* Si2Cl6 adsorbed on Si-terminated IrSi(011) (axes b < a < c): r2SCAN+rVV10//rev-vdW-DF2 (remark: the same calculation in rev-vdW-DF2 missed its lab check) adsorption energy (negative if bound) -0.66 eV, formation energy (against HCl(g), SiH4(g) and H2(g)) -5.58 eV
* monoclinic β polymorph of Ga2O3 (C2/m) with O-site S doping (site fraction 2.78%, dopant density 1.6×10²¹/cm³), periodic array of neutral dopants, site beside 3 Ga (1 of them tetrahedral), at the undoped r2SCAN lattice, no spin-orbit coupling: LAK on r2SCAN geometries (remark: not checked against measurements; the valence band edge is ill-defined) calculated mean energy of the S p level in the gap (above the valence band edge) 0.32 eV, calculated bottom of the S p level in the gap (above the valence band edge) 0.14 eV, calculated top of the S p level in the gap (above the valence band edge) 0.43 eV, filling of the S p level in the gap 100 %, share on S of the S p level in the gap 31 %
* methyl-functionalized amorphous SiO2 (model of SiOCH) with 2.8 Si-CH3/nm² and 1.4 OH/nm², reaction [C2H3O2]* + Ru(EtCp)(NC4H4) → EtCp* + [C2H3O2]Ru(NC4H4) (Ru(EtCp)(NC4H4) = (ethylcyclopentadienyl)(pyrrolyl)ruthenium) at a full inhibitor layer of acetic acid (bound by AcOH + OH* → C2H3O2* + H2O; 0.7 per nm²), 1.45 nm² of surface per supercell: r2SCAN+rVV10 (remark: not checked against measurements; one patch of a glass that a learned potential made; the by-product is still bonded; the slab may have a lower form) reaction energy (from the separated reactants to an intermediate that still holds the by-product) 2.14 eV
* clean p(2×2)-reconstructed Si(100) surface with asymmetric (buckled) dimers after uptake of 5.1 HCl/nm², removal of one surface atom as SiHCl(g), periodic surface cell, 1.18 nm² in area: HSE06//r2SCAN+rVV10 (remark: not checked against measurements; a rebuilt layer, which a real surface needn't reach; an upper bound) removal energy (at the easiest site found, with any ligands taken from the surface) 3.82 eV
* amorphous oxide with a metal composition of In:Ga:Zn = 4:1:1, O atom (bonded to 3 In and 1 Ga at 1.84 to 2.46 Å), no defects, quench #2: HSE06 on r2SCAN geometries (remark: such values missed their lab check; a learned potential made the glass) quadrupole coupling C_Q of ¹⁷O 1.86 MHz
* [Ru(H2PO4)(H2O)5]²⁺ dissolved in water, octahedral, doublet, ligand bound by 1 phosphoryl O, protonated at phosphoryl O ×2; ligand, in any protonation state: phosphate: B3LYP-D4/C-PCM with no outer waters highest harmonic wavenumber 3778 cm-1
* gaseous WHF3⁺, doublet, cation of: trifluorohydridotungsten: ωB97X-D3(BJ) Hirshfeld charge on the W atom 1.17 e, Hirshfeld charge on the H atom 0.03 e, least positive Hirshfeld charge on one F atom -0.08 e, most positive Hirshfeld charge on one F atom -0.06 e, Hirshfeld spin population on the W atom 0.84, Hirshfeld spin population on the H atom 0.01
* hydroxylated m-HfO2(-111) slab with 2.3 singly coordinated and 2.3 bridge-bonded OH groups per nm² of surface, surface Hf atom (bonded to 5 O, and to O of the adsorbate; 1.5 Å below the adsorbate-free surface's top heavy atom) beside intact adsorbed MeCHO, θ = 0.76 nm⁻²: HSE06 ΔSCF on r2SCAN+rVV10 geometries (remark: its lab check passed, but had no case like this; a bond of the surface opens; less sure for a transition metal in a compound) core-level Hf 4f7/2 binding-energy shift (relative to the substrate's own line) -0.09 eV